According to PBEsol, delafossite PdCoO2 (R-3m) ([1-100], [0001] shear strain component = +3%) has a DOS within ~0.2 eV of E_F of 0.164 states/eV per atom, a ⟨v_F⟩ of 5.214 10⁵ m/s, a strain energy of 1.740 meV/atom and a stress in shear of 1.847 GPa.
At the r²SCAN level, SnAu2SbBi2 (Cm) shows a DOS within ~0.2 eV of E_F of 0.306 states/eV per atom.